We ran LDA on Pca2₁ ZrO2 with 6.25% Sc on cation sites and 3.12% H on anion sites (cell and ions relaxed to zero stress, single Zr30Sc2O62H2 SQS cell, single-domain state, 1 along the long axis, 3 along P measured from the fluorite phase) (remark: not checked against measurements) and found that its stiffness coefficient C11 is 392 GPa, its stiffness coefficient C22 is 382 GPa, its stiffness coefficient C33 is 372 GPa, its stiffness coefficient C23 is 131 GPa, its stiffness coefficient C13 is 126 GPa and its stiffness coefficient C12 is 161 GPa.

We ran HSE06 on wurtzite Zn0.67Mg0.33O with Ga on 8.33% of the cation sites and compensating vacancies on 4.17% of the cation sites (stress-free, one quasi-random Zn26Mg16Ga4O48 cell, single domain) (remark: not checked against measurements) and found that its stiffness coefficient C11 is 197 GPa, its stiffness coefficient C12 is 106 GPa, its stiffness coefficient C13 is 92 GPa, its stiffness coefficient C33 is 157 GPa and its stiffness coefficient C44 is 45 GPa.